Calculated properties

[r²SCAN ΔSCF on r²SCAN+rVV10 geometries] OCH3-terminated α-cristobalite SiO2(101) (4.9 OCH3/nm²), surface C atom (bonded to 2 H and O, and to O of the adsorbate; 0.1 Å below the adsorbate-free surface's top heavy atom) beside reacted atomic O (turned into OH (with H from the slab, on C)), surface coverage 0.61 nm⁻² (remark: its lab check passed, but had no case like this; other products may be lower): C 1s core ionization energy (relative to the vacuum level of the surface with no adsorbate, calibrated using one experimental peak) = 292.58 eV
[HSE06 ΔSCF on r²SCAN+rVV10 geometries] fluorinated (001) surface of monoclinic HfO2 with a bridging F coverage of 7.6 nm⁻², C atom (bonded to 3 H and C; C-C 1.53 Å) of intact adsorbed ZnEt2, surface coverage 0.95 nm⁻² (remark: its lab check passed, but had no case like this; one of several forms of this termination; the surface is metastable, as it has a lower form): C 1s core ionization energy (relative to the vacuum level of the surface with no adsorbate, calibrated using one experimental peak) = 290.11 eV
[r²SCAN ΔSCF on r²SCAN+rVV10 geometries] amorphous Al2O3 bearing 7.2 OH groups per square nanometer, C atom (bonded to 3 H and N; one of 8 alike) of intact adsorbed Zr(NMe2)4, surface coverage 0.45 nm⁻² (remark: its lab check passed, but had no case like this; one small patch, and a learned potential made the glass; the surface is metastable, as it has a lower form; at best metastable, as a reacted form is lower): C 1s core ionization energy (relative to the vacuum level of the surface with no adsorbate, calibrated using one experimental peak) = 290.48 eV